Computed values

compound & space group & functional & remark & heat of formation [eV per atom] \\
\hline
Zn$_2$SnO$_3$ & Cm, No. 8 & DFT-LDA & - & -1.60 \\
VTaH & Cm, No. 8 & SevenNet-l3i5 (machine-learned potential) & - & -0.07 \\
GaAlPSb & R3m & SevenNet-l3i5 (machine-learned potential) & - & -0.24 \\
Zn2Cd2S3Se & Cm & PW91 & doubtful: it includes the strain energy of another functional's geometry & -0.70 \\
Li4Ga2AlInO8 & C2 & PBE+D3(BJ) & doubtful: it includes the strain energy of another functional's geometry & -2.14 \\
Mn$_6$MgGe$_6$ & P6/mmm, No. 191 & r2SCAN meta-GGA & - & -0.14 \\
Ni$_2$CoFeB$_2$ & Fmm2, No. 42 & MACE-MPA-0 (machine-learned potential) & - & -0.26 \\
MoNb$_3$S$_8$ & Cm, No. 8 & PBE+D3(BJ) & - & -1.15 \\
Hf2Ti2NbN5 & R3m & DFT (PBEsol) & - & -1.74 \\
Ca2SiCO6 & R32 & MACE-MPA-0 (machine-learned potential) & - & -2.63 \\
Nb$_3$ZrC$_4$ & R$\bar{3}$m, No. 166 & DFT (PBEsol) & - & -0.72 \\
Nb$_2$TiBa$_3$O$_9$ & P$\bar{3}$m1, No. 164 & RPBE & doubtful: it includes the strain energy of another functional's geometry & -2.90 \\